Simulation summary

Formula, Case, Method, Remark, Isotropic hyperfine coupling constant of ¹⁷⁷Hf [MHz], Axial part (A∥ − A_iso)/2 of the ¹⁷⁷Hf hyperfine tensor [MHz]
ferroelectric orthorhombic HfO2, "O-site C complexed with Hf-site La, charge 0, spin 1/2, on the O site with 4 Hf at a mean 2.18 Å, about C1 symmetry, nucleus: Hf with 6 O at 1.99 to 2.30 Å and 1 C at 2.17 Å, 2.17 Å from the atom with the most spin", HSE06, the electron may be partly the host's own; the isotropic part lacks core polarization, 5.70, 2.43